First-principles data

When C6H6N2O5 (P21/c) (at 4 GPa) is calculated with HSE06+D3, the longest distance from N to its first shell of neighbours is 1.270 Å and the change in volume is -15.38 %.